Calculated properties

BaCaCu4O4 [I-4m2] by PBE+U (remark: doubtful: it includes the strain energy of another functional's geometry) -> mixing energy relative to CaCu₂O₂ and BaCu₂O₂ in the I41/amd structure 28.47 meV/atom
HgCd₂Cl₆ [C2/m, No. 12] by HSE06@PBE -> calculated VBM–CBM gap 3.82 eV